## AgAlCr4Te8 (F-43m)
PBEsol results
magnetic moment: 0.00 μB/atom